Task: estimate the DFT (r2SCAN) result for interstitial Sb (Sb(i)) diffusion in cubic diamond (carbon) (path: the lowest for long-range travel, charge 0) (remark: a rival form or path lies close; this method missed its lab check).
Answer: migration energy E_m at ΔV/V_0 = -1.5% (hydrostatic) 5.964 eV, migration energy E_m at ΔV/V_0 = +1.5% (hydrostatic) 5.861 eV, migration energy at -2% biaxial strain in the (001) plane for the most favorable orientation 5.986 eV, migration energy at +2% biaxial strain in the (001) plane for the most favorable orientation 5.819 eV, lowest migration barrier over all orientations with uniaxial stress along [110] giving -1% strain 5.702 eV and lowest migration barrier over all orientations with uniaxial stress along [110] giving +1% strain 5.853 eV

Task: estimate the a collision-limit estimate on r2SCAN-D4//PBE0-D3(BJ) result for the gas-phase reaction Hf(CH2Ph)(NMe2)3 → Hf(NMe2)3 + CH2Ph (remark: not checked against measurements).
Answer: upper bound on log10(k∞/s⁻¹) at 200 °C -10.3, upper bound on log10(k∞/s⁻¹) at 300 °C -5.0 and upper bound on log10(k∞/s⁻¹) at 400 °C -1.2

Task: estimate the HSE06 on r2SCAN geometries result for an O atom (bonded to 1 Ga and 3 Zn; 3.21 Å from the defect) at interstitial H (charge +1; as a hydroxyl; nearest metals Zn at 2.3 Å, Ga at 2.4 Å, Ga at 2.8 Å, Zn at 3.0 Å and Zn at 3.1 Å) in Ga-Zn-O in the amorphous phase (Ga:Zn at. ratio 1:2) (remark: such values missed their lab check; a learned potential made the glass; includes a lasting rearrangement of the glass; the sign means little, as η is near 1).
Answer: nuclear quadrupole coupling constant C_Q of ¹⁷O -3.27 MHz

Task: estimate the rev-vdW-DF2//r2SCAN+rVV10 result for the reaction PH3(g) → PH2* + H* (dissociative adsorption) at the two atoms of one dimer (bare Ge and bare Ge) on clean Ge(001)-(2×1) under +1.5% biaxial strain (2.64 nm² surface cell) (remark: r2SCAN+rVV10 missed its lab check on barriers).
Answer: forward reaction barrier from the adsorbed state 0.86 eV, apparent activation energy (TS relative to the separated reactants) 0.03 eV and ΔE‡_rev 1.24 eV

Q: What does HISS give for a H–Be defect pair (H(i)–Be(Si)) in 4H-carborundum [P63mc] (k-type Si site, M = 1 μB (q = 0), M = 0 μB (q = -1), metastable structure at q = -1) (remark: such values missed their lab check)?
A: The 1D effective phonon energy ħΩ, charge 0, 0/-1 CCD is 52 meV, the relaxation energy in charge state -1, from the equilibrium geometry of charge state 0 is 0.76 eV, the Huang–Rhys factor for lattice relaxation after the charge-state change 0 → -1, evaluated in charge state -1 is 9.4, the 1D effective phonon energy ħΩ, charge -1, 0/-1 CCD is 77 meV and the emission FWHM at 0 K for electron capture in charge state 0 is 0.56 eV.

Task: estimate the r2SCAN-D4//ωB97X-D3(BJ) result for gaseous Ni(CH3)Cp (remark: the singlet is spin-contaminated, so the true gap may be twice this).
Answer: ΔE(triplet → singlet) 29.3 kJ/mol

Q: What does DFT (r2SCAN) give for InGaZnO4 (R3m) with Sn on 4% of the In sites (4.9×10²⁰ cm⁻³) (crystal with Ga and Zn in separate layers, periodic array of neutral dopants, at the undoped r2SCAN lattice, no spin-orbit coupling) (remark: not checked against measurements)?
A: The E_F − E_C (rigid-band approximation, undoped host at the same electron concentration) is 0.788 eV and the D(E_F) for rigid bands of the pure host at matched electron density is 1.1e+21 per eV per cm³.

Task: estimate the RPBE ΔSCF on r2SCAN+rVV10 geometries result for a C atom (bonded to 2 H, C and S) of gaseous butanethiol (BuSH) (one molecule in free space).
Answer: binding energy E_b of the carbon 1s level with respect to the vacuum level on a scale anchored to one measured peak 291.21 eV and E_B(C 1s) − E_B(C 1s of C bonded to 4 H in gas-phase CH4) 0.37 eV

Q: What does LAK on r2SCAN geometries give for an In atom (neighbours O at 2.10, 2.16, 2.17, 2.20 and 2.21 Å; nearest metal Zn at 3.05 Å; 2.19 Å from the defect) at an O vacancy (charge +1; the missing O was bonded to 3 In; nearest metals In at 2.2 Å, In at 2.2 Å, In at 2.4 Å, Zn at 3.2 Å and Zn at 3.4 Å) in In-Zn-O in the amorphous phase (In:Zn at. ratio 1:1) (remark: a learned potential made the glass; it may ionize in a larger cell; this form is never the stable one in HSE06)?
A: The s-channel spin population in the atom's projector augmented-wave sphere is 0.033 electrons, the p-projected spin density integrated over the atomic PAW sphere is 0.027 electrons and the n_d↑ − n_d↓ in the atom's PAW sphere is 0.006 electrons.

Q: What does B2GP-PLYP-D3(BJ)//ωB97X-D3(BJ) give for the gas-phase dissociation Fe(CO)3(CNMe) → Fe(CO)2(CNMe) + CO (CNMe: methyl isocyanide) (remark: not checked against measurements; a ground state's spin is unsure; spin-contaminated; an electronic state is unsure)?
A: The BDE(0 K) is 2.15 eV.

Task: estimate the scalar-relativistic PBE0 result for a two-atom system of uncharged Al and Cs in free space (for the lowest-energy unrestricted determinant found) (remark: unlike r2SCAN's).
Answer: 2M_S at R = 0.8 Å 2 and 2M_S at R = 1 Å 2

Q: What does PBE0-D3(BJ) give for the gas-phase reaction Zn(SiH3)Cl → Zn(SiH3) + Cl?
A: The d_reactant(Zn-Cl), leaving ligand is 2.099 Å, the summed Wiberg-Mayer bond order to the departing ligand is 0.38, the relaxed force constant of the cleaved bond, before cleavage is 236 N/m, the net charge on the dissociating ligand in the undissociated reactant from Bader analysis is -0.61 e and the electronic dissociation energy to unrelaxed fragments is 455 kJ/mol.

Task: estimate the LAK on r2SCAN geometries result for a Zn atom (neighbours O at 1.91, 1.93, 1.97 and 2.09 Å; nearest metal Ga at 3.06 Å; 4.44 Å from the defect) at an O vacancy holding one H (charge 0; as H on metal; the missing O was bonded to 2 Ga and 1 Zn; nearest metals Ga at 1.9 Å, Zn at 2.5 Å, Ga at 2.9 Å, Ga at 3.0 Å and In at 3.6 Å) in amorphous-phase InGaZnO4 (remark: a learned potential made the glass; this form is never the stable one in HSE06).
Answer: s-channel spin population in the atom's projector augmented-wave sphere 0.002 electrons, p-projected spin density integrated over the atomic PAW sphere 0.002 electrons and n_d↑ − n_d↓ in the atom's PAW sphere 0.001 electrons

Task: estimate the ωB97M-V//ωB97X-D3(BJ) result for gaseous InMe2(NC4H8) (name: dimethyl(pyrrolidino)indium).
Answer: change in cation energy upon geometry optimization from the neutral structure -0.66 eV

Task: estimate the DFT (r2SCAN) result for Pca2₁ Hf0.5Zr0.5O2 with 6.25% Cr on cation sites, compensated by vacancies on 1.56% of O sites (cell and ions relaxed to zero stress, single Hf15Zr15Cr2O63 SQS cell, single-domain state, 1 along the long axis, 3 along P measured from the fluorite phase) (remark: not checked against measurements).
Answer: C44 86 GPa, C55 73 GPa and C66 119 GPa

Task: estimate the HISS result for oxygen vacancy near the a-HfO2/a-In2O3 interface (2.4 Å into the amorphous In2O3 from interface 1, total charge +1, reaction: H in the O vacancy → the vacancy + H on a nearby anion) (remark: one path at one site in one model; an end point may not be fully relaxed; may include a change elsewhere in the stack; not checked against measurements).
Answer: barrier for the forward reaction 1.57 eV

Q: What does HSE06-D3(BJ)//r2SCAN+rVV10 give for the reaction O-H* + MoO2Cl2 → O-MoO2Cl* + HCl at a full inhibitor layer of ethanol (bound by EtOH + OH* → C2H5O* + H2O; 3.4 per nm²) on amorphous SiO2 surface with an OH density of 4.1 nm⁻² (1.45 nm² supercell) (remark: not checked against measurements; one patch of a glass that a learned potential made; the slab has a lower form)?
A: The apparent barrier (transition state vs. separated reactants) is 0.67 eV, the transition-state energy relative to the adsorbed state is 1.37 eV, the reaction energy from the separated reactants to the adsorbed products is 0.14 eV and the reaction energy from the separated reactants to the separated products is -0.03 eV.

Task: estimate the PBE0-D3(BJ)//ωB97X-D3(BJ) result for the gas-phase dissociative electron attachment e⁻ + Mg(vinyl)Cl → Mg(vinyl) + Cl⁻ (remark: not checked against measurements).
Answer: reaction threshold energy from thermochemistry at 0 K 1.22 eV

Q: What does transition-state theory on ωB97M-V//r2SCAN+rVV10 give for the reaction [C6H6N]* + Mo(NtBu)2(NMe2)2 → NMe2* + [C6H6N]Mo(NtBu)2(NMe2) (Mo(NtBu)2(NMe2)2 = bis(tert-butylimido)bis(dimethylamido)molybdenum) at a full inhibitor layer of aniline (bound by aniline + OH* → C6H6N* + H2O; 4.5 per nm²) on amorphous Al2O3 with 7.2 OH per nm² (1.11 nm² cell, gas at 10 Pa) (remark: not checked against measurements; a higher saddle may lie on the way; a surface atom is drawn up, over an unknown barrier; an inhibitor lifts off the surface, over an unknown barrier; crowded by its periodic images; from a constrained structure, not a true saddle; includes a rearrangement of the surface; one patch of a glass that a learned potential made; the slab has a lower form; the top may be a constrained point on the way into the layer; with estimated vibrations)?
A: The Arrhenius activation energy E_a with the adsorbed state as initial state, T = 250 °C is 3.51 eV and the log10 of the first-order rate constant for reaction of the adsorbed species, in s⁻¹, at 250 °C is -23.7.

Q: What does ωB97M-V//ωB97X-D3(BJ) give for the gas-phase dissociation GeCl3(NHtBu)⁺ → GeCl3 + NHtBu⁺ (rearranged) (remark: not checked against measurements; the ion is at best metastable)?
A: The 0 K dissociation energy is -0.50 eV.

Q: What does PBE0-D3(BJ) give for gaseous Cu(OH)?
A: The molecular dipole moment is 3.79 D, the orbital energy of the HOMO is -6.85 eV, the calculated energy difference between the LUMO and the HOMO is 4.24 eV, the ZPE correction to the electronic energy is 31.8 kJ/mol, the S°(298 K) is 245 J/(mol K) and the harmonic vibrational frequency of the most intense IR band is 802 1/cm.

Task: estimate the harmonic transition-state theory on rev-vdW-DF2 result for the reaction Ir(acac)2* → Ir(acac)* + acac* on Al/Ir-terminated IrAl(110) (acac: acetylacetonate) (remark: this method missed its lab check on barriers; DFT didn't follow the whole path).
Answer: log10(k_f/s⁻¹) at 200 °C -2.6, log10(k_f/s⁻¹) at 300 °C 0.4, log10(k_f/s⁻¹) at 400 °C 2.6 and log10 of the reverse rate constant in s⁻¹ at 300 °C, per site at unit coverages -3.5

Q: What does harmonic transition-state theory on optB88-vdW//rev-vdW-DF2 give for the elementary step Al(N(CH3)2)3* + TiI4* → Al(N(CH3)2)3I* + TiI3* over Al3Ti(110) with Al termination (remark: the same calculation in rev-vdW-DF2 missed its lab check on barriers; close to its periodic image, so may depend on the cell's size; only an estimate, as no saddle converged)?
A: The log10 of the forward rate constant in site⁻¹ s⁻¹ at 200 °C and unit coverages is 2.2, the log10 of the forward rate constant in site⁻¹ s⁻¹ at 300 °C and unit coverages is 4.1, the log10 of the forward rate constant in site⁻¹ s⁻¹ at 400 °C and unit coverages is 5.4 and the log10 of the reverse rate constant in s⁻¹ at 300 °C, per site at unit coverages is 7.5.

Q: What does CCSD(T)//ωB97X-D3(BJ) give for the reaction Ti(CH3)Cl3(g) + SiH4(g) → Ti(SiH3)(CH3)Cl2(g) + HCl(g) (remark: not checked against measurements; its basis overbinds saddles with such heavy atoms, so the barrier is probably too low)?
A: The ΔH‡(298 K) relative to separated reactants on the singlet surface is 191.8 kJ/mol.

Q: What does r2SCAN+rVV10 give for the reaction Si-H* + SnCl4 → Si-Cl* + SnHCl3 on hydrogen-terminated silicon (110) surface with one H atom on each topmost Si (1.25 nm² supercell)?
A: The d_TS(Si–Cl) of the bond formed in the reaction is 2.53 Å, the d_TS(Sn–H) of the bond formed in the reaction is 1.86 Å, the d_TS(Si–H) of the bond cleaved in the reaction is 1.91 Å, the d_TS(Sn–Cl) of the bond cleaved in the reaction is 2.57 Å, the TS imaginary frequency (lower bound) is 147 1/cm and the ZPE correction to E_TS (reference: separated reactants) is -0.05 eV.

Q: What does RPBE//r2SCAN+rVV10 give for initially bare monoclinic HfO2(-111), after replacing 0.8 O per nm² by 2 Br each (1.31 nm² cell)?
A: The surface-modification-induced change in vacuum level relative to the electrostatic potential at the slab center is 0.41 eV.

Q: What does LAK on r2SCAN geometries give for an O atom (bonded to 2 In and 2 Zn; 3.99 Å from the defect) at interstitial H (charge -1; as a hydroxyl; nearest metals Zn at 2.4 Å, Zn at 2.5 Å, In at 2.6 Å, Zn at 2.7 Å and In at 2.9 Å) in amorphous In-Zn oxide (In:Zn = 1:5) (remark: such values missed their lab check; a learned potential made the glass; it may ionize in a larger cell; metals trap two of the electrons, and in HSE06 such forms are almost never as stable as charge +1)?
A: The nuclear quadrupole coupling constant C_Q of ¹⁷O is 3.91 MHz.

Task: estimate the DD-PBE0 result for a molecule of O2 occupying an interstice in an amorphous oxide of In and Zn in the atomic ratio 2:1 (at a site beside a void where it rests at charge 0 as a triplet O2 molecule, with O bonded to Zn at 2.33 Å, and O bonded to Zn at 2.35 Å, Fermi level at the conduction band minimum, against O2 gas) (remark: a learned potential made the glass; not checked against measurements, and a related check on crystals missed; without dispersion; one site in one model; includes a lasting rearrangement of the glass).
Answer: E_f (q = -1) 0.16 eV and E_f (q = -2) -0.70 eV

Q: What does DFT (r2SCAN) give for Pca2₁ ZrO2 with 3.12% Ca on cation sites, compensated by vacancies on 1.56% of O sites ((111) growth plane, +2% biaxial strain, disorder represented by a single quasi-random Zr31CaO63 supercell) (remark: not checked against measurements)?
A: The ε_r^S (static, mean) is 29.0, the low-frequency dielectric constant along the growth direction at constant strain is 28.5, the mean optical dielectric constant is 4.95, the κ along the long axis a (static, fixed strain) is 22.8, the low-frequency dielectric constant along [010], clamped cell is 30.9 and the static dielectric constant along the polar c axis at fixed strain is 33.4.

Q: What does B2GP-PLYP-D3(BJ)//ωB97X-D3(BJ) give for gas-phase InClBr fragmenting into InBr and atomic chlorine (remark: not checked against measurements)?
A: The BDE(0 K) is 1.81 eV.

Q: What does r2SCAN+rVV10 give for AlN (wurtzite), In content 12.5% and La content 12.5% of cation sites (stress-free, Al36In6La6N48 SQS supercell, one configuration)?
A: The ε_⊥(0) relative to c at fixed strain is 10.94 and the static dielectric constant parallel to c at constant strain, ε_∥^S is 13.16.

Q: What does B2GP-PLYP-D3(BJ)//ωB97X-D3(BJ) give for the gas-phase dissociation GaF2I → GaFI + F (remark: not checked against measurements)?
A: The BDE(0 K) is 5.08 eV.